DFT results

DFT (PBE) predicts that CrB-type ScSi (Cmcm) has a formation energy of -0.84 eV/atom.
PBE+D4 gives intermetallic SrCaGa8 (Cmmm) a density of states within about 0.4 eV of the Fermi level of 0.228 states/eV per atom.